Computed values

With r2SCAN, we obtain for B3 Ir1 W3 (#63) a principal EFG component V_zz at the Ir site of 2.63 ×10²¹ V/m², a η of the EFG at Ir of 0.76, a magnitude of e²qQ/h at the Ir site of 51.8 MHz and a highest Ir NQR frequency of 28.3 MHz.